Computed values

| compound | space group | system | lab value | functional | remark | result |
|---|---|---|---|---|---|---|
| TaMo6 | I4/mmm | - | - | DFT (PBEsol) | - | second-order elastic constant C33 479.7 GPa; second-order elastic constant C44 103.7 GPa; Poisson's ratio (Voigt–Reuss–Hill average) 0.301; aggregate compressional wave velocity VP 6.169 km/s; polycrystalline transverse sound velocity 3.292 km/s; elastic Debye temperature θD 437.9 K |
| CdS | Pmmn | (010) surface, 19.1 Å thick | CdS (P63mc): electron affinity 4.6 eV | TASK | - | electron affinity (EA) 3.35 eV |
| Li6AsSb | P-6m2 | (11-20) surface, 9.0 Å film | - | hybrid DFT (HSE06) | - | electron affinity (EA) 2.95 eV |
| In3GaAl2P6 | C222 | - | - | MS0 | - | average volume per atom 23.1 Å³ per atom |
| Hf6CN5 | R-3 | As_N center (site 1 of 3), 1 of 20 replaced | - | MACE-MPA-0 (machine-learned potential) | - | ΔE_sub 4.70 eV |
| rutile SnO2 | - | (101) surface, 10.7 Å thick | SnO2 (P42/mnm): ionisation energy 8.6 eV | DFT (r2SCAN) | - | valence band maximum below the vacuum level 7.50 eV |
| B3 ZnO | - | - | band gap 3.27 eV (zinc blende) | WC | - | calculated largest eigenvalue gap in the neighborhood of the Fermi level 0.558 eV; calculated highest occupied to lowest unoccupied eigenvalue gap 0.558 eV |
| BaCdOSe | P63mc | Cu substituting for Cd, 1 in 8 | - | SevenNet-l3i5+D3(BJ) (machine-learned potential) | - | ΔE_sub 1.25 eV |
| Pt4GeSi | P4/mmm | In_Ge center, 1 of 4 replaced | - | r2SCAN+SOC | - | average DOS within approximately ±0.4 eV of the Fermi level 0.285 states/eV per atom |
| Sr5In3 | Fmmm | Cd_In center (site 1 of 3), 1 of 12 replaced | - | N12 | doubtful: it includes the strain energy of another functional's geometry | ΔE_sub 0.26 eV |
| PbO2 | C2/m | (100) surface, 7.8 Å thick | - | TM | - | electron affinity (EA) 6.88 eV |
| Ti3AuC | Pm-3m | B_C center, 1 of 8 replaced | - | DFT (r2SCAN) | - | ΔE_sub 1.55 eV |
| CoNiCu3 | R3m | (11-20) surface, 6.2 Å thick | - | r2SCAN+rVV10 | doubtful: it includes the strain energy of another functional's geometry | surface energy per unit area 2.42 J m-2 |
| Zr5Pb3As | P6_3/mcm | Zn_As center, 1 of 4 replaced | - | hybrid DFT (HSE06) | - | average DOS within approximately ±0.4 eV of the Fermi level 0.446 states/eV per atom |
| CdGeP2 chalcopyrite | - | Sn_P center, 1 of 16 replaced | - | PET-OMat-S (machine-learned potential) | - | ΔE_sub 1.25 eV |
| AgCuGa2Se4 | Amm2 | - | - | PBEsol+D3(BJ) | - | average volume per atom 22.8 Å³ per atom |
| La2Cl5At | Pm | Cl_At× center, supercell size: 32 atoms, reference: pure elements | - | DFT (r2SCAN) | - | formation energy -1.29 eV |
| RuCo2Cu | P4/mmm | v_Cu× center, supercell size: 32 atoms | - | r2SCAN+rVV10 | - | average DOS within approximately ±0.4 eV of the Fermi level 0.562 states/eV per atom; near-EF spin polarization -22.64 %; net magnetic moment of the simulation cell (spin only) 46.44 Bohr magnetons; maximum site-projected spin moment 2.154 Bohr magnetons |
| Al3GaBP5 | Cm | - | - | WC | - | calculated bandgap energy 0.94 eV |
| TaCuGe | Pnma | v_Ta× center, supercell size: 24 atoms, reference: pure elements | - | DFT (r2SCAN) | - | formation energy 1.57 eV |
| MnCoPd2Ni8 | P-1 | - | - | DFT (r2SCAN) | - | average DOS within approximately ±0.4 eV of the Fermi level 0.898 states/eV per atom; near-EF spin polarization -66.19 %; maximum site-projected spin moment 3.692 Bohr magnetons |
| ZrTi3Ni8 | Immm | - | - | DFT (r2SCAN) | - | calculated bandgap energy 0.00 eV |
| Ba | - | thin (0001)-oriented layer, ~14 Å thick, outermost Ba replaced by Eu | - | hybrid DFT (HSE06) | doubtful: this k-mesh is coarse for a metal | electron work function 2.56 eV |
| Li2AgPSe4 | I-42m | - | - | rMGGAC | - | orientationally averaged effective hole mass (harmonic average) 1.054 m_e; optical transition energy (median) 6.446 eV |